Formula & Case & Method & Remark & Result \\
\hline
amorphous multicomponent oxide with In, Ga and Zn cations in a mole ratio of 2:1:1 & O atom (bonded to 4 In; 3.34 Å from the defect) at an O vacancy holding one H (charge -1; as H on metal; the missing O was bonded to 1 In, 1 Ga and 1 Zn; nearest metals Zn at 1.5 Å, Ga at 1.8 Å, In at 2.0 Å, Ga at 2.7 Å and Zn at 3.5 Å) & HSE06 on r2SCAN geometries & such values missed their lab check; a learned potential made the glass; the structure isn't a minimum in HSE06; it may ionize in a larger cell; metals trap two of the electrons, and in HSE06 such forms are almost never as stable as charge +1 & ¹⁷O C_Q -1.08 MHz \\
amorphous multicomponent oxide with In, Ga and Zn cations in a mole ratio of 1:2:1 & O atom (bonded to 1 In, 2 Ga and 1 Zn at 1.88 to 2.18 Å), defect-free quenched configuration #8 & LAK on r2SCAN geometries & such values missed their lab check; a learned potential made the glass & ¹⁷O C_Q 3.49 MHz \\
amorphous multicomponent oxide with In, Ga and Zn cations in a mole ratio of 10:1:1 & O atom (bonded to 2 In and 1 Ga at 1.93 to 2.13 Å), defect-free quenched configuration #5 & LAK on r2SCAN geometries & such values missed their lab check; a learned potential made the glass & ¹⁷O C_Q -3.97 MHz \\
amorphous oxide of Ga and Zn in the atomic ratio 5:1 & O atom (bonded to 3 Ga; 2.27 Å from the defect) at an O vacancy (charge 0; the missing O was bonded to 3 Ga; nearest metals Ga at 1.5 Å, Ga at 1.5 Å, Ga at 2.4 Å, Ga at 2.9 Å and Ga at 3.3 Å) & r²SCAN & such values missed their lab check; a learned potential made the glass & ¹⁷O C_Q 4.39 MHz; EFG tensor asymmetry 0.44 \\